{"formula": "Ga_Cd-doped wurtzite CdS (P63mc, 6.25% of Cd sites, 1.2×10²¹ cm⁻³)", "case": "periodic array of neutral dopants, at the undoped r2SCAN+rVV10 lattice, no spin-orbit coupling", "xc": "r2SCAN", "remark": "the same calculation in HSE06 missed its lab check; the Fermi level is uncertain", "Fermi energy EF above the valence-band maximum (VBM) [eV]": 2.746, "doping-induced increase in optical bandgap [eV]": 1.313}
{"formula": "amorphous InGaO_x (In/Ga = 1/5)", "case": "O atom (bonded to 2 In and 2 Ga; 3.21 Å from the defect) at an O vacancy (charge 0; the missing O was bonded to 1 In and 2 Ga; nearest metals Ga at 1.5 Å, In at 1.8 Å, Ga at 2.3 Å, Ga at 3.2 Å and Ga at 3.4 Å)", "xc": "LAK on r²SCAN geometries", "remark": "such values missed their lab check; a learned potential made the glass", "C_Q (e²qQ/h) of ¹⁷O [MHz]": -1.86}
{"formula": "first intermediate in the aqueous cleavage of the Si-O bond of SiF3-OAl(OH)2(H2O) (a cluster model of a silicate of Al) by F⁻", "case": "3 further explicit waters, etchant at 1 mol/L, associative path; at this point: adduct", "xc": "B3LYP-D4/C-PCM", "distance between the central Si and the leaving O [angstrom]": 1.610}
{"formula": "BCl3 adsorbed on α-cristobalite SiO2(101) with 4.9 Cl per nm²", "case": "coverage 0.61 per nm², intact", "xc": "RPBE-D3//r²SCAN+rVV10", "remark": "not checked against measurements", "ΔE_ads (negative means binding) [eV]": -0.24}